DFT results

[r2SCAN's bands fitted to HSE06's (without spin-orbit coupling)] KBaSb (space group F-43m), temperature: 900, bands: hse06, doping: 19: input band gap at the HSE06 level (below zero for overlapping bands) = 1.77 eV
[r2SCAN's bands fitted to HSE06's (without spin-orbit coupling)] YCuTe2 (space group P3m1, No. 156), temperature: 900, bands: hse06, doping: 19: input band gap at the HSE06 level (below zero for overlapping bands) = 1.30 eV
[r2SCAN's bands fitted to HSE06's (without spin-orbit coupling)] Ca2ReAgH6 (space group Fm-3m, No. 225), temperature: 600, bands: hse06, doping: 21: input band gap at the HSE06 level (below zero for overlapping bands) = 1.89 eV